Crystal  Space group  Case  Theory  Remark  Result
SeS  P1  +3% biaxial strain in the (010) plane  rVV10  doubtful: it relaxed to a cell whose proportions differ from the given one's by over 8%  E_strained − E_unstrained 7.658 meV atom⁻¹; average in-plane stress (tensile positive) 1.625 GPa
NaRa2O6Br  Fm-3m  -1.5% biaxial strain in the (001) plane, other dimensions held  LAK  -  E_strained − E_unstrained 5.025 meV atom⁻¹; average in-plane stress (tensile positive) -3.153 GPa
Li3TaSe2Te2  Cmm2, orthorhombic  uniaxial strain ε = +1.5% along [010]  PET-OMat-S (machine-learned potential)  -  E_strained − E_unstrained 0.245 meV atom⁻¹; uniaxial stress (+ tensile, − compressive) 0.159 GPa
CsKNa2Te2  P4mm  +1.2% biaxial strain in the (110) plane  PET-OMat-S (machine-learned potential)  -  E_strained − E_unstrained 0.943 meV atom⁻¹; average in-plane stress (tensile positive) 0.316 GPa
Al5As2Sb3  R-3m, rhombohedral  -1% equibiaxial strain in (11-20)  PET-OMAD-S (machine-learned potential)  -  E_strained − E_unstrained 1.580 meV atom⁻¹; average in-plane stress (tensile positive) -1.204 GPa
Ba2LaTaO6  R-3, rhombohedral  -1% equibiaxial strain in (0001)  vdW-DF2  -  E_strained − E_unstrained 2.395 meV atom⁻¹; average in-plane stress (tensile positive) -2.091 GPa
1T-tin diselenide  -  ε = +2.25% along [1-100], all other strain components zero  LDA  -  E_strained − E_unstrained 4.186 meV atom⁻¹; uniaxial stress (+ tensile, − compressive) 2.291 GPa
Rb3NaAuICl2  Pm  +0.75% shear strain between [100] and [010]  r2SCAN  -  E_strained − E_unstrained 0.038 meV atom⁻¹; shear stress τ 0.044 GPa
magnesium boron nitride  P4/mmm, tetragonal  under +2.4% shear between [110] and [001]  r2SCAN  -  E_strained − E_unstrained 0.548 meV atom⁻¹; shear stress τ 0.709 GPa
KNa2PO3S  Cm, monoclinic  (001) in-plane biaxial strain of -1.5%, no out-of-plane cell relaxation  r2SCAN  -  E_strained − E_unstrained 1.839 meV atom⁻¹; average in-plane stress (tensile positive) -1.246 GPa
LuAl2Si2  P-3m1  -0.8% biaxial strain in the (0001) plane  PET-OMat-S (machine-learned potential)  -  E_strained − E_unstrained 1.141 meV atom⁻¹; average in-plane stress (tensile positive) -1.170 GPa
Ga3AlPAs3  P3m1, trigonal  (0001) in-plane biaxial strain of +2%, no out-of-plane cell relaxation  GFN1-xTB (tight binding)  -  E_strained − E_unstrained 7.802 meV atom⁻¹; average in-plane stress (tensile positive) 2.647 GPa